Computed values

At the r2SCAN level, MoW6 (#148) shows a resistivity times mean free path along worst axis of 9.34 ×10⁻¹⁶ Ω m².
At the HSE06 level, 2H-NbS2 (#194) shows a calculated band gap of 0.00 eV. Experimentally, it has a band gap of 0 eV (2H, a metal, no gap).
At the r2SCAN level, ScGd3O6 (#148) shows a mean Bader charge (Gd) of 2.12 e, a mean Bader charge (Sc) of 2.09 e and a mean Bader charge (O) of -1.41 e.
According to r2SCAN, ordered Zr0.25Ti0.75Fe (#123) has a resistivity times mean free path along worst axis of 9.57 ×10⁻¹⁶ Ω m² and a spin polarisation of current of 27 %.
At the HSE06 level, AsPS3 (Ima2) shows a calculated band gap of 2.40 eV.
At the r2SCAN level, Sr3Zn11 (Immm) shows an electrons per atom (filled shells, Zn 3d) of 10 and a band centre from the Fermi level (filled shells, Zn 3d) of -7.47 eV.
At the r2SCAN level, ZnIrNiTa (#119) shows a formation energy of -0.46 eV/atom.
At the r2SCAN level, NiGeP3 (#9) shows a resistivity times mean free path along worst axis of 28.8 ×10⁻¹⁶ Ω m².
According to r2SCAN, InPt6V (#123) (remark: metallic, and in good metals electrons carry most of the heat) has a bulk over shear modulus of 2.76, a longitudinal sound speed of 4.40 km/s, a transverse sound speed of 2.17 km/s, a mean sound speed of 2.44 km/s, a Debye temperature of 292 K and a minimum lattice thermal conductivity of 0.78 W/(m K).
According to r2SCAN, In2Sr5N4 (#64) has a field gradient Vzz (In) of 14.5 ×10²¹ V/m², a field gradient's asymmetry (In) of 0.41, a quadrupole coupling size (In) of 271 MHz and a highest NQR line (In) of 44.5 MHz.
At the r2SCAN level, fergusonite-type TaNdO4 shows an electrons per atom (filled shells, Nd 5d) of 1.1, a band centre from the valence band top (filled shells, Nd 5d) of -2.74 eV, an electrons per atom (filled shells, Ta 5d) of 2.4, a band centre from the valence band top (filled shells, Ta 5d) of -3.29 eV, an electrons per atom (filled shells, O 2p) of 4.9 and a band centre from the valence band top (filled shells, O 2p) of -2.02 eV.
At the r2SCAN level, FeBaN3 (#26) shows a density of 4.45 g/cm³.
At the r²SCAN+rVV10 level, Ti(N3)Cl3 (P-1) shows a hole mass (at 16° from the normal to the ac plane) of 3.5 m_e, a hole mass (at 28° from a) of 9.2 m_e and a hole mass (at 16° from c) of 11 m_e.
At the r2SCAN level, SnPt4Pd4 (#139) shows a field gradient Vzz (Pd) of -2.80 ×10²¹ V/m², a field gradient's asymmetry (Pd) of 0.50, a quadrupole coupling size (Pd) of 44.6 MHz, a highest NQR line (Pd) of 12.8 MHz, a field gradient Vzz (Sn) of 2.32 ×10²¹ V/m² and a field gradient's asymmetry (Sn) of 0.00.
According to r²SCAN+rVV10, WTlCsS4 (#11) has a hole mass (along a) of 0.77 m_e and a hole mass (along b) of 1.1 m_e.
According to r2SCAN, Bi2Sn3In8 (#12) has a field gradient Vzz (Bi) of 10.9 ×10²¹ V/m², a field gradient's asymmetry (Bi) of 0.65, a quadrupole coupling size (Bi) of 111 MHz and a highest NQR line (Bi) of 17.8 MHz.